Calculated properties

C14H8AgN3O3 in P-1
functional: r2SCAN+rVV10
K<sub>0</sub>: 15 GPa

Na5Hf2F13 in C2/m
functional: DFT-r2SCAN
K<sub>0</sub>: 52 GPa

hexagonal Rb<sub>3</sub>W<sub>2</sub>Cl<sub>9</sub> in #194
functional: r2SCAN+U+rVV10
K<sub>0</sub>: 18 GPa

tetragonal Ba<sub>8</sub>AgAs<sub>5</sub> in #82
functional: r2SCAN+rVV10
K<sub>0</sub>: 31 GPa

rhombohedral Cu<sub>2</sub>Fe<sub>3</sub>PdO<sub>8</sub> in #166
functional: r2SCAN+U
K<sub>0</sub>: 173 GPa

RhOF in P21
functional: DFT-r2SCAN
K<sub>0</sub>: 144 GPa

monoclinic Cu<sub>2</sub>Mg<sub>11</sub>O<sub>13</sub> in #12
functional: DFT-r2SCAN
K<sub>0</sub>: 161 GPa

monoclinic Zn<sub>2</sub>InRuO<sub>6</sub> in #15
functional: DFT-r2SCAN
K<sub>0</sub>: 158 GPa